First-principles data

splitting of adsorbed Ir(acac)(CO)$_{2}$ into Ir(CH$_{3}$C(O)CC(CH$_{3}$)O)(CO)$_{2}$* and H* on Ir(211) with a preadsorbed Al density of 4.4 per nm², 1.82 nm² cell, acac: acetylacetonate / rev-vdW-DF2 (remark: this method missed its lab check on clean surfaces' barriers; an adsorbed state may be short-lived; only an estimate, as no saddle converged) / E$_{TS}$ − E$_{IS}$, with the adsorbed reactant as initial state: 0.10 eV
reaction CH3OH* → CH3* + OH* on Rh(211) precovered with 1.7 hfac per nm², 1.78 nm² cell, hfac: hexafluoroacetylacetonate / RPBE//rev-vdW-DF2 (remark: the layer has a lower arrangement that the search missed; the search may have missed a lower arrangement of the layer) / E$_{TS}$ − E$_{IS}$, with the adsorbed reactant as initial state: 1.57 eV / E$_{a}$,rev (from separately adsorbed products): 2.13 eV
non-crystalline In–Ga–Zn oxide with [In]:[Ga]:[Zn] = 2:3:1, O atom (bonded to 2 In, 1 Ga and 1 Zn; 2.68 Å from the defect) at an O vacancy (charge 0; the missing O was bonded to 2 In and 2 Ga; nearest metals Ga at 1.6 Å, In at 1.8 Å, In at 2.5 Å, Ga at 2.8 Å and Zn at 2.9 Å) / r²SCAN (remark: not checked against measurements; a learned potential made the glass; with the core hole its sign may differ) / O 1s binding energy shift without final-state effects, relative to the O average in the defect-free film: 0.19 eV / initial-state ΔBE(O 1s) vs. the same atom without the defect: 0.35 eV
bare (110) surface of NiAl, ordered monolayer of the thiol C8H18S (R-SH → RS* + ½ H2, R = octyl), 3.46 molecules per nm², 2 per cell / rev-vdW-DF2 / total number of gauche linkages in the tails: 0 per cell / mean number of surface anchoring bonds: 2 per molecule / average S(molecule)–Ni(surface) bond distance: 2.28 Å / average S(molecule)–Al(surface) bond distance: 2.37 Å
Si$_{2}$CN$_{4}$ in Aea2, No. 41, Re substitutional on Si (ReSi) / r2SCAN with HSE06 band edges (remark: spin-orbit coupling matters here, and is left out; less sure for a partly filled d or f shell; the carriers may be the host's own; a charge may not be stable; the host's gap may be too narrow) / (−/2−) thermodynamic transition level above the valence band edge: 4.38 eV / (−/2−) thermodynamic transition level below the conduction band edge: 1.39 eV
clean nickel (111) surface, ordered monolayer of the amine C12H27N (R-NH2 → RNH2*, R = dodecyl), 3.85 molecules per nm², 1 per cell / rev-vdW-DF2 / total number of gauche linkages in the tails: 0 per cell / mean number of surface anchoring bonds: 1 per molecule / distance from the adsorbed molecule's N to the surface Ni it is bonded to: 2.05 Å
reaction H$_{2}$* → 2 H* on Si-terminated TaSi$_{2}$(10$\bar{1}$2) precovered with 9.2 Cl per nm², 1.53 nm² cell / rev-vdW-DF2 (remark: this method missed its lab check on clean surfaces' barriers; the layer has a lower arrangement that the search missed; the surface itself rearranges; counts from the reactant's rearranged layer; the top may be too high, as its layer is in a higher form than the reactant's; may include a further rebuilding of the surface; the layer is metastable; getting through the layer probably has a higher barrier) / E$_{a}$,app (from the gas-phase reactant): 0.40 eV
dissociation of adsorbed CHCHCHC into adsorbed CCHCHC and H on Pt(111) / harmonic transition-state theory on optB88-vdW//rev-vdW-DF2 (remark: the same calculation in rev-vdW-DF2 missed its lab check on barriers) / log10 of the forward rate constant in s⁻¹ at 200 °C: 6.5 / log10 of the forward rate constant in s⁻¹ at 300 °C: 7.6 / log10 of the forward rate constant in s⁻¹ at 400 °C: 8.4 / base-10 logarithm of the per-site reverse rate constant in s⁻¹ at 300 °C and unit coverages: 7.1
fluorinated monoclinic HfO$_{2}$($\bar{1}$11) surface (18.3 F/nm²), C atom (bonded to 3 H and C; 1.4 Å above the adsorbate-free surface's top heavy atom) of intact adsorbed ZnEt2, coverage 0.76 per nm² / r2SCAN on r2SCAN+rVV10 geometries (remark: the surface is metastable, as it has a lower form; a bond of the surface opens) / atoms-in-molecules (AIM) charge on C in the ground state: -0.01 e / atoms-in-molecules (AIM) charge on C with the core vacancy present and its charge counted: -1.09 e / core-hole-induced increase in the adsorbate's Bader electron count (overestimates CT): 0.09
β-PbF2(111), reaction Pb* + 2 F* + 2 HCOOH(g) → Pb vacancy + Pb(HCOO)2(g) + 2 HF(g) at a top Pb atom (originally bonded to 7 F), 1.35 nm² cell / ωB97M-V//r2SCAN+rVV10 (remark: r2SCAN+rVV10 missed its lab check on which materials etch; may include a rearrangement of the surface; the vacancy's form may be peculiar to r2SCAN+rVV10) / overall reaction energy per removed atom: 2.49 eV
transition state of the gas-phase abstraction Cu(P(CH3)3)(acac) + NH2 → Cu(CH3C(O)CHC(CH2)O)(P(CH3)3) + NH3, doublet path; acac: acetylacetonate / ωB97X-D3(BJ) / imaginary-mode wavenumber (magnitude): 1770 1/cm / Hirshfeld charge of the first reactant fragment: 0.04 e / excess of spin-up over spin-down electrons on the first reactant's atoms: 0.44
clean molybdenum (110) surface, ordered monolayer of the phosphonic acid C11H26NO3P (R-PO(OH)2 → RPO3H* + ½ H2, R = 11-aminoundecyl), 4.09 molecules per nm², 2 per cell / rev-vdW-DF2 (remark: not checked against measurements) / average reaction energy per adsorbate (uncoated surface and gas as reference, negative = favourable): -3.68 eV / reaction energy per unit area relative to the uncoated surface and gas-phase molecules (negative = favorable): -15.1 eV/nm² / bare-substrate work function: 4.84 eV
uncovered (100) face of Si$_{0.5}$Ge$_{0.5}$, reconstructed into asymmetric dimers with primitive (2×2) periodicity, surface Ge atom (bonded to 2 Ge and Si, and to O and Ru of the adsorbate; 2.7 Å below the adsorbate-free surface's top heavy atom) beside reacted RuO4 (split into ORu (on Ge and Si), 2 × O (on Ge and Si) and O (on Si)), coverage 0.82 per nm² / HSE06 ΔSCF on r2SCAN+rVV10 geometries (remark: its lab check passed, but had no case like this; one random arrangement of the alloy; a 3p hole stands in for the 3d one; other products may be lower) / Ge 3d5/2 BE (vs. E$_{vac}$ of the adsorbate-free surface, one-point calibration to experiment): 34.55 eV / ΔBE(Ge 3d5/2) vs. the substrate peak: 0.62 eV
the aqueous equilibrium [Co(H3SiO4)(H2O)5]²⁺ ⇌ [Co(H3SiO4)(OH)(H2O)4]⁺ + H⁺, ligand, in any protonation state: silicate / r2SCAN-D4/SMD//B3LYP-D4 with no outer waters and a literature proton hydration energy (remark: the same calculation in ωB97M-V/SMD missed its lab check; the method's mean absolute error on like measurements is 4.0 log units) / −log K$_{a}$ at 25 °C: -2.0
amorphous InZnO_x (In/Zn = 1/1), O atom (bonded to 4 In and 1 Zn; to 3 In and 1 Zn without the defect; 2.96 Å from the defect) at an O vacancy holding one H (charge -1; as H on metal; the missing O was bonded to 3 In; nearest metals In at 2.1 Å, In at 2.2 Å, In at 2.3 Å, Zn at 3.1 Å and Zn at 3.2 Å) / r²SCAN (remark: such values missed their lab check; a learned potential made the glass; it may ionize in a larger cell; metals trap two of the electrons, and in HSE06 such forms are almost never as stable as charge +1) / ¹⁷O quadrupole coupling constant (C_Q): -1.54 MHz / EFG tensor asymmetry: 0.54
4H-SiC in P63mc, C on Si's site next to N on C's site, 4H polytype, charge 0, spin 1/2, on the hexagonal site of C and the quasi-cubic site of Si, about Cs symmetry, nucleus: C with 3 C at 1.57 Å, part of the defect and with the most spin / HSE06 / ¹³C Fermi contact term a: 109 MHz / ¹³C anisotropic hyperfine parameter b (A∥ = a + 2b): 62.2 MHz / site spin magnetisation (Voronoi-cell integration): 0.586 electrons / s contribution to the site's PAW-sphere spin magnetisation: 0.027 electrons / p-projected spin magnetization within the atom's PAW sphere: 0.339 electrons